First-principles data

At the RPBE//r2SCAN+rVV10 level, the reaction O-AlMeCl* + H2O → O-AlCl(OH)* + CH4 (co-reactant's ligand exchange; following O-H* + AlMe2Cl → O-AlMeCl* + CH4; the grafted Al is bonded to two O and one OH of the surface) on hydroxylated m-HfO$_2$(001) slab carrying 7.6 bridging OH groups per square nanometre (simulation box cross-sectional area: 1.06 nm2) (remark: r2SCAN+rVV10 missed its lab check on barriers; the barrier may be largely the molecule's release from another site) shows an activation barrier (from the adsorbed state) of 1.03 eV, a transition-state energy (relative to the separated reactants) of 0.69 eV and a reverse barrier (from the adsorbed products) of 2.00 eV.
According to DD-r2SCAN, the $\mathrm{Ga_{Si}}$-$\mathrm{P_{Si}}$ associate in alpha-quartz SiO$_2$ (#154) (charge-state-specific ground-state geometry) (remark: not checked against measurements) has a relaxation volume (charge +1, Fermi level at the valence band top) of -0.9 Å³ and a relaxation volume (charge +1, Fermi level at the conduction band bottom) of 19.7 Å³.
At the TASK on r2SCAN geometries level, ZnO (P63mc) with V on 1.39% of the Zn sites (5.9×10²⁰ cm⁻³) (periodic array of neutral dopants, at the undoped r2SCAN lattice, no spin-orbit coupling) (remark: not checked against measurements) shows a Fermi level above the conduction band edge (undoped host with as many electrons in jellium) of 0.793 eV.
At the r2SCAN level, Mo on Ga's site in β-Ga2O3 (C2/m) (on the Ga site with 6 O neighbours at a mean 2.00 Å, net spin 1 μB at charge +2 and 2 μB at charge +1) (remark: such barriers missed their lab check, and real ones can be far lower) shows a Marcus capture barrier (electron capture at charge +2) of 0.14 eV.